Simulation summary

a-InGaZnO4 cooled at a rate of 3 × 10¹² K/s, In atom (neighbours O at 2.09, 2.11, 2.11, 2.16 and 2.39 Å; nearest metal Zn at 3.13 Å; 3.92 Å from the defect) at interstitial H (charge +1; as a hydroxyl; nearest metals Zn at 2.3 Å, Ga at 2.4 Å, Zn at 2.4 Å, In at 2.6 Å and Zn at 2.7 Å) by r2SCAN (remark: such values missed their lab check, which had only other elements; a learned potential made the glass; the sign means little, as η is near 1) -> nuclear quadrupole interaction constant C_Q(¹¹⁵In) 248 MHz, asymmetry parameter of the nuclear quadrupole interaction 0.99
amorphous In-Ga-Zn-O (In:Ga:Zn = 3:1:2), In atom (bonded to 5 O and 1 H; to 6 O without the defect; 1.96 Å from the defect) at an O vacancy holding one H (charge +1; as H on metal; the missing O was bonded to 2 In, 1 Ga and 1 Zn; nearest metals Zn at 1.8 Å, In at 2.0 Å, In at 2.1 Å, Ga at 2.8 Å and Ga at 3.5 Å) by HSE06 on r²SCAN geometries (remark: such values missed their lab check, which had only other elements; a learned potential made the glass) -> nuclear quadrupole interaction constant C_Q(¹¹⁵In) 215 MHz